First-principles data

the gas-phase reaction Mo(cyclo[CH2CHCHCHCHCHCH])(CO)2 + C6H5OH → MoH(cyclo[CH2CHCHCHCHCHCH])(OC6H5)(CO)2, second reactant: a molecular model of a phenolic hydroxyl; surface modeled: an oxidised carbon mask, or a resist
functional: ωB97X-D3(BJ)
remark: a species has a lower, rearranged form
charge on the molybdenum centre in the product by Hirshfeld partitioning: 0.42 e

the gas-phase addition MoO2I2 + N2H4 → MoO(NH2NH)(OH)I2
functional: ωB97X-D3(BJ)
charge on the molybdenum centre in the product by Hirshfeld partitioning: 0.73 e

bimolecular gas-phase addition step H2 + MoOCl4 → MoH(OH)Cl4
functional: ωB97X-D3(BJ)
charge on the molybdenum centre in the product by Hirshfeld partitioning: 0.71 e

formation of MoO2(SiBrF2)Br from MoO2Br2 and SiF2 via gas-phase insertion
functional: ωB97X-D3(BJ)
remark: a species has a lower, rearranged form
charge on the molybdenum centre in the product by Hirshfeld partitioning: 0.76 e
charge on the silicon centre in the product by Hirshfeld partitioning: 0.34 e

bimolecular gas-phase addition step SiH4 + MoO2Br2 → Mo(SiH3O)(OH)Br2
functional: ωB97X-D3(BJ)
charge on the molybdenum centre in the product by Hirshfeld partitioning: 0.72 e
charge on the silicon centre in the product by Hirshfeld partitioning: 0.38 e

gas-phase reaction MoH2Cp2 + cyclo[OSiH2OSiH2] → MoH(OSiH2OSiH3)Cp2, second reactant: a molecular model of a siloxane ring of two Si; surface modeled: silica
functional: ωB97X-D3(BJ)
charge on the molybdenum centre in the product by Hirshfeld partitioning: 0.51 e
reaction-centre Si charge in the product by Hirshfeld partitioning: 0.38 e

the gas-phase reaction Mo(cyclo[CH2CHCHCHCHCHCH])(CO)2 + cyclo[NHSiH2NHSiH2] → MoH(cyclo[CH2CHCHCHCHCHCH])(cyclo[NSiH2NHSiH2])(CO)2, second reactant: a molecular model of a silazane ring of two Si; surface modeled: silicon nitride
functional: ωB97X-D3(BJ)
charge on the molybdenum centre in the product by Hirshfeld partitioning: 0.41 e

formation of Mo(SiCl3)Cl4 from MoCl5 and SiCl2 via gas-phase insertion
functional: ωB97X-D3(BJ)
charge on the molybdenum centre in the product by Hirshfeld partitioning: 0.51 e
charge on the silicon centre in the product by Hirshfeld partitioning: 0.23 e

bimolecular oxidative-addition reaction between Mo(CO)5(g) and SiH4(g) producing MoH(SiH3)(CO)5(g)
functional: ωB97X-D3(BJ)
remark: a species has a lower, rearranged form
charge on the molybdenum centre in the product by Hirshfeld partitioning: 0.17 e

gas-phase reaction MoOF4 + cyclo[OSiH2OSiH2OSiH2] → MoO(OSiH2OSiH2OSiH2F)F3, second reactant: a molecular model of a siloxane ring of three Si; surface modeled: silica
functional: ωB97X-D3(BJ)
remark: the new group bends back onto the metal, which a surface may not allow
charge on the molybdenum centre in the product by Hirshfeld partitioning: 1.06 e
reaction-centre Si charge in the product by Hirshfeld partitioning: 0.51 e

bimolecular gas-phase addition step NH3 + MoO2I2 → MoO(NH2)(OH)I2
functional: ωB97X-D3(BJ)
charge on the molybdenum centre in the product by Hirshfeld partitioning: 0.78 e